First-principles data

[rev-vdW-DF2] Cl4N6SSe3V2 (space group P1, triclinic): calculated electronic band gap = 0.65 eV
[r²SCAN] GdSi, (010)-oriented film, roughly 8 Å in thickness, outermost Gd sites occupied by Ti: calculated electronic band gap = 0.00 eV